Computed values

* the reaction Rh(MeCp)(chd)* → Rh(cyclo[C(CH2)CHCHCHCH])(chd)* + H* on Rh(211), chd: 1,3-cyclohexadiene: RPBE//rev-vdW-DF2 (remark: this method puts whole depositions too far uphill; a bond is so stretched that an adsorbate may be little more than its pieces) reaction energy relative to isolated adsorbed species, without coadsorbate interactions -1.53 eV
* interstitial Ir in organosilicate glass (SiCOH) with a CH3/Si ratio of 2/3, most stable site in each amorphous cell, cell-averaged: HSE06 on r2SCAN geometries (remark: not checked against measurements; the glass is a bond-switching model) E(2+/+) - E_VBM 0.40 eV, E(+/0) - E_VBM 3.33 eV, acceptor ionization energy (0/-) 4.49 eV
* bcc Mo(110) / I4/mmm Al4Ca(100) junction, bottom layer named first, 21:3 surface-cell coincidence, residual strain ≤ 0.8%, close-packed rows at 9° to those of the preceding crystal: PBEsol + Landauer transport (remark: the same calculation in r2SCAN missed its lab check on sharp joins of pure metals; an idealized interface) RA 2.52 fΩ m², mean electron reflectivity seen from the lower Mo 79.1 %, average electron reflection probability on incidence from the upper Al4Ca 47.8 %, ballistic Landauer conductance per unit area 0.2515 ×10¹⁵ S/m²
* M-phase (P21/c) ZrO2 (100) film with 6 layers of metal ions and vacuum on both sides, 2 N substituted for 3 O, 1× per 28 Å² surface cell on each side: r2SCAN+rVV10 (remark: the same calculation in HSE06 missed its lab check; the k-mesh can miss a band edge) ionisation energy I from bulk Ev (mean of top and bottom faces) 5.92 eV
* Si(110) with an overlayer of SiO2, Si atom (bonded to 3 O at 1.60 to 1.64 Å and 1 Si at 2.42 Å; 1.2 Å from the defect's centre; 1.8 Å into the amorphous SiO2 from the interface) at an O vacancy (charge 0; 0.6 Å into the amorphous SiO2 from the interface) in a stack: r2SCAN ΔSCF on HSE06 geometries (remark: atoms' shifts narrowly missed their lab check; one small model of the interface; the frozen core made Si's shifts 12% too large in test molecules) EB(Si 2p, with defect) − EB(Si 2p, same atom without defect) -0.76 eV
* nitrogen at the coincidence-lattice interface between the (111) face of Rh and the (001) face of TiN, Γ = 1/1.00 atoms/nm², 16:11 interface supercell, twisted by 4.3°, TiN lattice strained 2.4% and -0.8%: r2SCAN meta-GGA (remark: not checked against measurements; an idealized interface, with no sites tried inside the TiN) solute binding energy at the most stable site relative to an interstitial site in bulk Rh, negative if bound -0.94 eV
* reactant complex of the gas-phase oxidative addition RhCp + SiH2Cl2 → Rh(SiH2Cl)CpCl, triplet electronic state: PW6B95-D3(BJ)//ωB97X-D3(BJ) (remark: not checked against measurements) 298 K enthalpy referenced to the isolated reactants -125.7 kJ/mol
* non-polar orthorhombic (Pbcn) HfO2 with Ba on 3.12% of the cation sites and compensating vacancies on 1.56% of the O sites, clamped to the polar phase's (001) plane at -3% biaxial strain, in its own lowest orientation, one quasi-random Hf31BaO63 cell: HSE06 on r2SCAN+rVV10 geometries (remark: not checked against measurements) HOMO offset relative to the polar Pca2_1 film, with levels aligned at the anions -0.36 eV, conduction band edge relative to that of the polar Pca21 film, with levels aligned at the anions -0.44 eV
* gas-phase reaction BH2F → BH + HF: PBE0-D3(BJ) (remark: not checked against measurements; the saddle lies below the separated products) Δ‡H at 298 K (one step) 477.9 kJ/mol, ΔS‡ (298 K, 1 bar), one step 14 J/(mol K)
* amorphous Hf2Si2O5N2, reaction Si-N + H2O → Si-OH + H-N of one molecule with one Si-N bond, at one 1.7 Å bond picked as typical, with the attacked Si bonded to 2 O and 2 N, and the leaving N to 3 Si at angles of 122° and 123° to the bond: rev-vdW-DF2 on r2SCAN+rVV10 geometries (remark: barely checked against measurements; a learned potential made the glass; other bonds change too; probably about 0.2 eV too low, to judge by coupled cluster on molecules; the search is unsure in glasses with a metal; the highest of 2 saddles; includes the molecule's move from another atom, where it may react more easily; the attacked bond doesn't fully break; a higher saddle may lie on the way) energy barrier relative to the most stable pre-reaction complex at the bond 2.65 eV
* CH3CCHCCH2* → CH2CCHCCH2* + H* step on the Si-terminated PtSi(011) slab (axes b < a < c): rev-vdW-DF2 (remark: not checked against measurements) reaction energy relative to isolated adsorbed species, without coadsorbate interactions 0.54 eV
* amorphous InGaZnO4 of low density (5.53 g/cm³), In atom (bonded to 6 O; 3.57 Å from the defect) at an O vacancy holding one H (charge +1; as H on metal; the missing O was bonded to 3 In and 1 Ga; nearest metals Ga at 1.9 Å, In at 2.2 Å, In at 2.4 Å, In at 2.6 Å and Zn at 3.3 Å): HSE06 on r2SCAN geometries (remark: such values missed their lab check, which had only other elements; a learned potential made the glass; includes a lasting rearrangement of the glass) quadrupole coupling constant C_Q of ¹¹⁵In -121 MHz
* gaseous GaMe3(NHMe2), name: (dimethylamine)trimethylgallium: ωB97M-V without VV10//ωB97X-D3(BJ) (remark: not checked against measurements) mean static electronic polarisability 15.6 Å^3
* amorphous Al2O3 with 7.2 OH per nm², Mo(CO)6 adsorbed on a full inhibitor layer of HCOOH (bound by HCOOH + OH* → CHO2* + H2O; 4.5 per nm²), 1.11 nm² cell: HSE06-D3(BJ)//r2SCAN+rVV10 (remark: not checked against measurements; one patch of a glass that a learned potential made; the slab has a lower form) molecular adsorption energy (negative if bound) -0.65 eV
* Cu in Fm-3m, in uniaxial strain normal to (110), lateral lattice held: RPBE (remark: past the first instability in r2SCAN) true axial stress σt under 15% tensile strain 14.5 GPa, true axial stress σt under 15.8% tensile strain 14.8 GPa, true axial stress σt under 16.5% tensile strain 15.0 GPa, true axial stress σt under 17.2% tensile strain 15.2 GPa, true axial stress σt under 18% tensile strain 15.4 GPa, true axial stress σt under 18.8% tensile strain 15.6 GPa
* β-silicon nitride, O–C defect pair (ON–CSi), most stable configuration of each charge state: HSE06 hybrid DFT (remark: not checked against measurements) lowest principal elastic dipole moment at charge -1 and EF = Ev (positive sign: defect expands the lattice) -12.3 eV, elastic dipole tensor, middle principal component, q = -1, EF at VBM, positive if the defect expands the lattice -7.8 eV, P1 in the -1 charge state for EF = Ev (elastic dipole principal values ordered P1 ≥ P2 ≥ P3, positive for dilatation of the crystal) 3.1 eV